Crystal; Symmetry; Method; Calculated smallest direct gap [eV]
LiAs; P21/c; DFT (PBEsol); 0.543